Q: What does DFT (PBE) give for Si₃C [R3m]?
A: The density of states N(E) averaged over approximately EF ± 0.2 eV is 0.186 states/eV per atom and the mean magnitude of the group velocity on the Fermi surface is 6.433 10⁵ m/s.

Task: estimate the PBE+D3(BJ) result for a free-standing 2D crystal of 2H-tantalum disulphide (4-layer slab).
Answer: density of states N(E) averaged over approximately EF ± 0.2 eV 0.745 states/eV per atom

Task: estimate the DFT (r2SCAN) result for TiWCP [R3m].
Answer: density of states N(E) averaged over approximately EF ± 0.2 eV 0.505 states/eV per atom and mean magnitude of the group velocity on the Fermi surface 4.061 10⁵ m/s

Q: What does DFT (PBE) give for the (001) surface plane of S phase (MgCuAl₂) (film 7.1 angstroms in thickness)?
A: The density of states N(E) averaged over approximately EF ± 0.2 eV is 0.374 states/eV per atom.